Computed values

Within r²SCAN-D4/SMD//B3LYP-D4, the aqueous cleavage of the Si-O bond of SiH3-OSiH3 (a cluster model of hydrogen silsesquioxane) by water (helped by H3PO4) (3 extra explicit H2O, [etchant] = 1 M, direct route, no adduct) (remark: this method missed its lab check) is found to have a Gibbs free energy of association of the separated reactants into the reactant complex at 25 °C of 27.9 kJ/mol, a G(TS) − G(separated reactants) at 25 °C for forming Si-O, breaking Si-O and transferring 3 H of 69.9 kJ/mol and a relative free energy of the product complex (PC) at 25 °C, with the sum of the isolated reactants set to zero of 27.1 kJ/mol.
Within ωB97M-V/SMD//B3LYP-D4, the aqueous cleavage of the Si-C bond of Si(OH)3-CH2NH2 (a cluster model of a low-k film, as made or after a plasma) by F⁻ (3 further explicit waters, etchant at 1 mol/L, associative path) (remark: this method missed its lab check) is found to have a Gibbs free energy of association of the separated reactants into the reactant complex at 25 °C of 15.4 kJ/mol, a Gibbs free energy of the first transition state (Si-F bond formation) relative to the separated reactants at 25 °C of 67.9 kJ/mol, a Gibbs energy of the addition intermediate at 25 °C measured from the isolated reactants of 52.2 kJ/mol, a relative free energy of TS2 at 25 °C (Si-C cleavage and H transfer, separated reactants taken as zero) of 112.1 kJ/mol and a relative free energy of the product complex (PC) at 25 °C, with the sum of the isolated reactants set to zero of -81.4 kJ/mol.